crystal, symmetry, system, method, remark, result
ordered Sn0.125Ge0.75Si0.125, No. 82, (001) plane strained biaxially by +3%, DFT-PBEsol, -, E_strain 14.57 meV/atom; direction-averaged in-plane stress σip (positive for tension) 3.151 GPa
Ca2PF, No. 59, (001) plane strained biaxially by +2%, MACE-MPA-0 (machine-learned potential), -, E_strain 4.954 meV/atom; direction-averaged in-plane stress σip (positive for tension) 1.808 GPa
ScGaZnO4, No. 160, (0001) plane strained biaxially by +0.75%, DFT-r2SCAN, -, E_strain 1.207 meV/atom; direction-averaged in-plane stress σip (positive for tension) 2.253 GPa
Cs3TaS2Se2, Fmm2, +2% biaxial strain in the (001) plane, DFT-r2SCAN, -, E_strain 3.411 meV/atom; direction-averaged in-plane stress σip (positive for tension) 0.664 GPa
TiPd7, No. 139, "+2.4% biaxial strain in (100), no Poisson relaxation", GFN1-xTB (tight binding), -, E_strain 16.50 meV/atom; direction-averaged in-plane stress σip (positive for tension) 6.688 GPa
AgCNS, No. 15, shear strain of +4.5% between the [010] and [100] directions, optB86b-vdW, doubtful: it relaxed to a cell whose proportions differ from the given one's by over 8%, E_strain 1.783 meV/atom; τ 0.723 GPa
AlB4N5, No. 44, (001) plane strained biaxially by +1%, DFT-r2SCAN, -, E_strain 2.660 meV/atom; direction-averaged in-plane stress σip (positive for tension) 6.734 GPa
VWCN, No. 156, -0.8% uniaxial deformation along [11-20], PET-OMat-S (machine-learned potential), -, E_strain 1.135 meV/atom; longitudinal stress in uniaxial tension (+) or compression (−) -4.692 GPa